{"formula": "TeSe", "sg": "#3", "lab value": "Se0.5Te0.5 (alloy, P3121): optical gap = 0.75 eV (approximate, nominal composition, optical absorption)", "xc": "HSE06", "computed largest E_g near the Fermi energy [eV]": 0.695, "computed energy gap between occupied and unoccupied states [eV]": 0.695}
{"formula": "Na₂NiO₂", "sg": "#164", "case": "neutral vacant nickel site (VNi), 35-atom cell, chemical potentials of the pure elements", "xc": "GGA-PBEsol", "remark": "doubtful", "formation energy E_f [eV]": 1.22}
{"formula": "Ti₃Co₂NiGeSi₂", "sg": "#6", "xc": "GGA-PBEsol", "density of states N(E) averaged over approximately E_F ± 0.4 eV [states/eV per atom]": 0.760, "excess enthalpy over a mechanical mixture of P6̄ Ti₃Co₃GeSi₂ and P6̄ Ti₃Ni₃GeSi₂ [meV per atom]": 4.135}
{"formula": "(112̄0) Zn₅SSe₂Te₂ surface", "sg": "#160", "case": "6.1-Å-thick slab", "xc": "AM05", "VBM depth below vacuum [eV]": 5.37}
{"formula": "(010) HfTaNbC₃ surface", "sg": "#44", "case": "9.0-Å-thick slab", "xc": "PET-OMAD-S (machine-learned potential)", "specific surface energy [J/m^2]": 1.68}
{"formula": "nickel monoboride", "case": "slab model of the (001) surface, ca. 9 Å thick, outermost boron exchanged for aluminum", "xc": "GGA-PBEsol", "mean NN distance [Å]": 2.016, "thickness t measured between outermost atomic centres [Å]": 9.028, "nearest-neighbor distance between a substituted site and the rest of the film [Å]": 2.304}
{"formula": "(112̄0) Si₃Ge₂Sn surface", "sg": "#156", "case": "H-passivated thin film, t = 8.1 Å", "xc": "LDA", "conduction band minimum below the vacuum level [eV]": 3.51}
{"formula": "SnGeSi₄", "sg": "#44", "xc": "PET-OMat-S (machine-learned potential)", "elastic Debye temperature θ_D [K]": 406.9}
{"formula": "khatyrkite (Al₂Cu)", "case": "(101) slab, 5.6-Å-thick slab", "xc": "PET-OMat-S (machine-learned potential)", "specific surface energy [J/m^2]": 1.07}
{"formula": "B2 WMo", "sg": "#221", "xc": "rev-vdW-DF2", "computed E_g [eV]": 0.00}
{"formula": "SnSi3", "sg": "Cmcm", "case": "neutral Si-on-Sn antisite, 32-atom cell, Si-rich", "xc": "LDA", "remark": "doubtful: it includes the strain energy of another functional's geometry", "formation energy E_f [eV]": 0.51}
{"formula": "Y₂Sc₃N₅", "sg": "#166", "case": "neutral vacant yttrium site (VY), 30-atom cell, chemical potentials of the pure elements", "xc": "LDA", "formation energy E_f [eV]": 9.07}
{"formula": "Cu₆In₃Al₂GaO₁₂", "sg": "#162", "xc": "BLYP", "m_e* [m0]": 0.45}
{"formula": "In4AlAs5", "sg": "R3m", "xc": "GGA-PBE", "remark": "doubtful", "C44 [GPa]": 23.84, "ν (Hill average)": 0.283, "empirically predicted hardness H_V [GPa]": 3.926, "isotropic aggregate V_P [km/s]": 4.130, "transverse sound velocity v_t of the polycrystalline aggregate [km/s]": 2.271, "elastic Debye temperature θ_D [K]": 247.2}
{"formula": "PdNiGe", "sg": "#129", "xc": "SevenNet-l3i5 (machine-learned potential)", "volume per atom [Å^3/atom]": 13.9}
{"formula": "Ge₃Si₃N₈", "sg": "#174", "xc": "GGA-PBE", "a [Å]": 7.915, "c lattice constant [Å]": 3.026}